Computed values

Al3O3N with an amorphous structure, one N2 molecule, lowest-energy interstitial site of one cell, centre 1.58 Å from the nearest pristine host atom, shortest contact with the host N···Al 2.13 Å / r2SCAN+rVV10 (remark: not checked against measurements; a learned potential made the glass; bonds of the glass change; for the intact gas, which may also react with the glass) / gas insertion energy E_ins (w.r.t. the free gas, negative for binding): 1.62 eV / zero-point energy correction to the solution energy: 0.08 eV
dissociation of adsorbed HCHO into adsorbed CH2 and O on Cl-precovered Ru(0001) (5.9 Cl atoms per nm²), in-plane cell area 1.02 nm² / r2SCAN+rVV10//rev-vdW-DF2 (remark: the same calculation in rev-vdW-DF2 missed its lab check on clean surfaces' barriers; any barrier to entering the layer is left out) / Ea,app (from the gas-phase reactant): -0.07 eV